First-principles data

Crystal; Case; Functional; Remark; Total energy relative to AbbA BaaB stacking [meV per unit cell]; Distance from the top atomic plane of the lower layer to the bottom atomic plane of the upper layer [Å]
bilayer of GaSe-type Ga2SSe (S-Ga-Ga-Se from the bottom) on GaSe-type Ga2SSe (Se-Ga-Ga-S from the bottom) with its upper layer shifted 7/12 of the cell's long diagonal from AbbA AccA stacking; sites lettered from the bottom, anions in capitals, AbbA BaaB is at 1/3; r2SCAN+rVV10; not checked against measurements; 10.06; 3.212